Calculated properties

1. Ti3WAl2C2 (P3m1), Zr substituting for Ti (site 2 of 3), 1 in 12: BEEF-vdW (remark: doubtful: it includes the strain energy of another functional's geometry) energy of substitution 0.40 eV
2. CaTiF6 (Fm-3m), (001) surface, 12.3 Å film: SOGGA E_vac − E_VBM 9.07 eV
3. LaIr (P63/mmc), Ba substituting for La, 1 in 16: r²SCAN energy of substitution 1.76 eV
4. CuAg7 (#123), (110) surface, 4.0 Å thick film: HSE calculated band gap 0.00 eV
5. Al4Ni2CoRu (#25): GGA-PBEsol V/N 12.0 Å³/atom
6. Ag2Pd5 (#15), (110) surface, 9.0 Å thick film: HISS DOS near E_F (about ±0.2 eV) 0.493 states/eV per atom
7. AlPt4Sc2Si (#38): PET-OMat-S (machine-learned potential) V/N 16.4 Å³/atom
8. Ni3CoB2 (#42): r²SCAN DOS near E_F (about ±0.4 eV) 0.674 states/eV per atom, spin polarisation near the Fermi level -26.71 %, largest atomic spin magnetic moment 1.235 Bohr magnetons
9. Zn3In2Se6 (R3), Pb substituting for In (site 2 of 2), 1 in 6: HSE calculated maximum bandgap in the neighbourhood of the Fermi energy 0.696 eV, calculated energy separation between the highest filled and lowest empty states 0.317 eV, M_tot per cell 1 Bohr magnetons, largest atomic spin magnetic moment 0.137 Bohr magnetons
10. FeCu4Se2S2 (Fmm2): MACE-MPA-0 (machine-learned potential) enthalpy of formation -0.22 eV/atom
11. SrRuIr2Ga4 (R-3m), Cu substituting for Ru, 1 in 4: r²SCAN energy of substitution 0.48 eV
12. Bi2PdLa, slab cut parallel to the (101) plane, thickness t ≈ 8 Å (ordered-cell indices), Pb substitution at the outermost Bi sites: HSE12 vacuum work function 4.21 eV
13. Ga2RhMg3 (#71), (010) surface, 8.8 Å thick film: r²SCAN average nearest-neighbor distance ⟨d_NN⟩ 2.645 Å, z_max − z_min of the slab's atomic positions 6.883 Å, smallest interatomic separation 2.486 Å
14. LaMg4Ba3 (#123): r2SCAN+D3(BJ)-ATM DOS near E_F (about ±0.2 eV) 0.853 states/eV per atom
15. Na3CrO4 (I-42m), (100) surface, 12.5 Å film: r²SCAN average nearest-neighbor distance ⟨d_NN⟩ 1.905 Å, z_max − z_min of the slab's atomic positions 11.74 Å, smallest interatomic separation 1.657 Å
16. In2Ga5P2As5 (P1), Al substituting for In (next to 4 As), 1 in 4: r2SCAN+D3(BJ)-ATM energy of substitution -0.56 eV